- Cl-exchanged Si(110):H (one H per top Si atom) with 2.4 H per nm² converted to Cl, 1.25 nm² cell: r2SCAN+rVV10 (remark: this method missed its lab check on level shifts) surface-modification-induced change in vacuum level relative to the electrostatic potential at the slab center 0.47 eV
- initially bare monoclinic HfO$_{2}$ ($\bar{1}$11) surface at a HF coverage of 10.7 nm⁻², 1.31 nm² cell: rev-vdW-DF2//r2SCAN+rVV10 (remark: a rebuilt layer, which a real surface needn't reach) surface-modification-induced change in vacuum level relative to the electrostatic potential at the slab center 0.45 eV
- β-Si3N4(0001) with 6.0 OH and 6.0 NH per nm², after replacing 4.0 OH per nm² by Cl, 1.50 nm² cell: rev-vdW-DF2//r2SCAN+rVV10 (remark: the starting surface has a lower form) surface-modification-induced change in vacuum level relative to the electrostatic potential at the slab center -0.18 eV
- initially bare rutile TiO2(110), after adsorbing 3.5 HF per nm², 1.15 nm² cell: r2SCAN+rVV10 (remark: a rebuilt layer, which a real surface needn't reach; sensitive to the slab's thickness) surface-modification-induced change in vacuum level relative to the electrostatic potential at the slab center 0.04 eV
- initially bare α-Al2O3(0001), after replacing 2.9 O per nm² by 2 Br each, 1.37 nm² cell: rev-vdW-DF2//r2SCAN+rVV10 (remark: a rebuilt layer, which a real surface needn't reach) surface-modification-induced change in vacuum level relative to the electrostatic potential at the slab center 2.85 eV
- hydroxylated monoclinic ZrO2(-111), with 4.5 bridging OH per nm², after replacing 0.8 OH per nm² by Br, 1.33 nm² cell: r2SCAN+rVV10 surface-modification-induced change in vacuum level relative to the electrostatic potential at the slab center 0.39 eV
- hydroxylated bixbyite In2O3(111), with 3.4 bridging OH per nm², after replacing 3.4 OH per nm² by F, 1.78 nm² cell: RPBE//r2SCAN+rVV10 surface-modification-induced change in vacuum level relative to the electrostatic potential at the slab center 1.46 eV
- initially bare AlN(10$\bar{1}$0) with 3.2 N per nm² removed and 3 Br put in place of each, 0.93 nm² cell: RPBE//r2SCAN+rVV10 (remark: a rebuilt layer, which a real surface needn't reach) surface-modification-induced change in vacuum level relative to the electrostatic potential at the slab center 1.07 eV